formula & system & theory & result \\
\hline
the gas-phase oxidative addition IrCp(CO) + CH4 → IrH(CH3)Cp(CO) & - & ωB97X-D3(BJ) & ΔS_act at 298 K and 1 bar (triplet PES, separated reactants as reference) -120.1 J/(mol K); ZPE term in the triplet-channel enthalpy barrier referenced to infinitely separated reactants -9.6 kJ/mol \\
the gas-phase protolysis RuCp2 + CH3OH → Ru(CH3O)Cp + CpH & - & ωB97X-D3(BJ) & activation entropy ΔS‡ at 298 K and 1 bar for the singlet pathway from isolated reactants -144.5 J/(mol K); zero-point energy of the singlet transition state relative to the separated reactants -9.8 kJ/mol \\
gas-phase ligand-exchange reaction WOCl₄ + SiH₂Cl₂ → WH(O)Cl₃ + SiHCl₃ & - & ωB97X-D3(BJ) & activation entropy ΔS‡ at 298 K and 1 bar for the singlet pathway from isolated reactants -177.4 J/(mol K); zero-point energy of the singlet transition state relative to the separated reactants 4.3 kJ/mol \\
the gas-phase reaction MoOCl4 + SiF(OH)(OSiH3)2 → Mo(OSiF(OSiH3)2)(OH)Cl4 & second reactant: a molecular model of a silanol beside a fluoride; surface modeled: silica & ωB97X-D3(BJ) (ωB97X-V for some structures) & activation entropy ΔS‡ at 298 K and 1 bar for the singlet pathway from isolated reactants -208.6 J/(mol K); zero-point energy of the singlet transition state relative to the separated reactants -5.0 kJ/mol \\
gas-phase ligand exchange Ru(C2H5)Cp(CO)2 + SiCl4 → RuCpCl(CO)2 + SiCl3CH2CH3 & - & ωB97X-D3(BJ) & activation entropy ΔS‡ at 298 K and 1 bar for the singlet pathway from isolated reactants -171.2 J/(mol K); zero-point energy of the singlet transition state relative to the separated reactants -0.3 kJ/mol \\
the gas-phase protolysis MoCl4 + HCOOH → Mo(HCOO)Cl3 + HCl & - & ωB97X-D3(BJ) & ΔS_act at 298 K and 1 bar (triplet PES, separated reactants as reference) -154.7 J/(mol K); ZPE term in the triplet-channel enthalpy barrier referenced to infinitely separated reactants -5.9 kJ/mol \\
gas-phase reaction Al(CH3CH(CH3)O)(CH3)2 + SiH(NH2)3 → AlH(CH3)2 + Si(NH2)3(OCH(CH3)2) & second reactant: a molecular model of a hydride on nitride; surface modeled: silicon nitride & ωB97X-D3(BJ) & activation entropy ΔS‡ at 298 K and 1 bar for the singlet pathway from isolated reactants -225.0 J/(mol K); zero-point energy of the singlet transition state relative to the separated reactants 8.0 kJ/mol \\
the gas-phase reaction CH3CH2OH + Si(NH2)4 → NH3 + Si(NH2)3(OCH2CH3) & second reactant: a molecular model of an amino group; surface modeled: silicon nitride & ωB97X-D3(BJ) & activation entropy ΔS‡ at 298 K and 1 bar for the singlet pathway from isolated reactants -167.4 J/(mol K); zero-point energy of the singlet transition state relative to the separated reactants -1.2 kJ/mol \\
gas-phase reaction NbBr₅ + HCl → NbBr₄Cl + HBr & - & ωB97X-D3(BJ) & activation entropy ΔS‡ at 298 K and 1 bar for the singlet pathway from isolated reactants -143.9 J/(mol K); zero-point energy of the singlet transition state relative to the separated reactants -3.5 kJ/mol \\
gas-phase ligand-exchange reaction MoF₆ + BH₃ → MoHF₅ + BH₂F & - & ωB97X-D3(BJ) & activation entropy ΔS‡ at 298 K and 1 bar for the singlet pathway from isolated reactants -120.2 J/(mol K); zero-point energy of the singlet transition state relative to the separated reactants 10.8 kJ/mol \\
gas-phase reaction SiCl3(CH2CH2CH3) + Si(O)(OSiH3)3 → SiCl3(CHCH2CH3) + Si(OH)(OSiH3)3 & second reactant: a molecular model of a non-bridging oxygen, which is an Si-O radical; surface modeled: silica & ωB97X-D3(BJ) & activation entropy at 298 K and 1 bar relative to the separated reactants on the doublet surface -222.4 J/(mol K); vibrational zero-point component of Δ‡H on the doublet PES referenced to the separated reactants -5.7 kJ/mol \\
the gas-phase oxidative addition RhH(CO)3 + HCl → RhH2Cl(CO)3 & - & ωB97X-D3(BJ) & activation entropy ΔS‡ at 298 K and 1 bar for the singlet pathway from isolated reactants -136.3 J/(mol K); zero-point energy of the singlet transition state relative to the separated reactants 2.4 kJ/mol \\
the gas-phase ligand exchange AlF3 + SiH2Cl2 → AlHF2 + SiHCl2F & - & ωB97X-D3(BJ) & activation entropy ΔS‡ at 298 K and 1 bar for the singlet pathway from isolated reactants -161.2 J/(mol K); zero-point energy of the singlet transition state relative to the separated reactants 5.9 kJ/mol \\
the gas-phase oxidative addition Rh(MeCp) + NH3 → RhH(MeCp)(NH2) & - & ωB97X-D3(BJ) & ΔS_act at 298 K and 1 bar (triplet PES, separated reactants as reference) -142.5 J/(mol K); ZPE term in the triplet-channel enthalpy barrier referenced to infinitely separated reactants -5.7 kJ/mol \\
gas-phase insertion reaction of SiF₂ with Zn(CH₃)₂ giving Zn(SiF₂CH₃)(CH₃) & - & ωB97X-D3(BJ) & activation entropy ΔS‡ at 298 K and 1 bar for the singlet pathway from isolated reactants -156.8 J/(mol K); zero-point energy of the singlet transition state relative to the separated reactants 4.6 kJ/mol \\
the gas-phase abstraction AlF3 + SiCl3 → AlF2 + SiCl3F & - & ωB97X-D3(BJ) & activation entropy at 298 K and 1 bar relative to the separated reactants on the doublet surface -161.4 J/(mol K); vibrational zero-point component of Δ‡H on the doublet PES referenced to the separated reactants 2.2 kJ/mol \\